DFT results

| Formula | Space group | Theory | Result |
|---|---|---|---|
| CdHgPt | P-62m | r2SCAN | energy of formation -0.16 eV per atom |
| AlSrSiN3 | Cc | r²SCAN+rVV10 | volume 12.2 Å³ per atom |
| GaAlGeSiSe2 | R-3m | r²SCAN+rVV10 | calculated band gap 0.56 eV |
| Hg3MgSe4 | P-43m | r²SCAN+rVV10 | shear modulus 13 GPa; Young's modulus 37 GPa |
| MgLi2SiTe3Se | Pc | derived from HSE06, and from the study of doping limits (r²SCAN, against HSE06's band edges) | span between the two doping limits 0.74 eV |
| Re2AuPdN4 | P-3m1 | r2SCAN | density 13.30 g/cm³; energy above competing phases -5 meV/atom; cohesive energy 5.33 eV/atom; states at Fermi level 0.12 per eV per atom |
| Mg21Ca6Si2 | R3m | r2SCAN | volume 25.4 Å³ per atom |
| Pt3V | P6_3/mmc | r2SCAN | gain of a non-collinear order over the lowest collinear one 3.5 meV per magnetic atom; gain of a non-collinear order with the crystal held 0.0 meV per magnetic atom; gain of a non-coplanar order over the lowest flat or collinear one 0.0 meV per magnetic atom; gain of the lowest order found, collinear or not, over the try's own 11.8 meV per magnetic atom; angle between the nearest spins that lie on no one line 120 °; net moment per magnetic atom with spins free to turn 0.00 μB |